| compound | symmetry | case | theory | electron affinity χ [eV] |
|---|---|---|---|---|
| CaSn2O4 | Imma | (001) surface, ending in Sn2O4 over Sn, from the bulk band edges | HSE06 | 3.02 |
| (110) Cd1 Cu2 Se3 Si1 Te1 surface | No. 8 | terminated by a half layer of Cd, with Se beneath, from the bulk band edges | HSE06 | 4.15 |
| Sc7BCl12 | R3 | (11-20) surface, ending in Cl over Cl and Cl, from the bulk band edges | r²SCAN | 3.86 |
| (101) Ag2 Al1 In1 Te4 surface | No. 82 | Te-terminated, with In beneath, from the bulk band edges | r²SCAN+rVV10 | 4.22 |
| (14-50) Bi3 S6 Sc1 surface | No. 148 | terminated by 3 S, with Bi₂S beneath, from the bulk band edges | r²SCAN+rVV10 | 3.78 |
| Sn3(PO4)F3 | R3 | (11-20) surface, ending in Sn over F, from the bulk band edges | r²SCAN | 2.25 |
| (110) Ag2 Fe1 Se4 Sn1 surface | No. 31 | Sn-terminated, with Se beneath, from the bulk band edges | r²SCAN+rVV10 | 5.16 |
| PbIn2S4 | Pnma | (100) surface, ending in S over In, from the bulk band edges | r²SCAN | 4.93 |